## CuAu-I-type MnPd
DFT (PBEsol) results
density of states within about 0.4 eV of the Fermi level: 0.492 states/eV per atom
largest spin moment on one atom: 3.673 μB
observed: MnPd (CuAuI type, P4/mmm): ordered moment = 4.4 μB (for Mn, 298 K, neutron diffraction)

## WSnS3Te in P-6m2
optB88-vdW results
density of states within about 0.4 eV of the Fermi level: 0.220 states/eV per atom